DFT results

DFT-LDA gives Y2CBrCl in No. 8 (R3m configuration) (remark: doubtful: it includes the strain energy of another functional's geometry) a ΔE vs. P1 order of 0.883 meV per atom.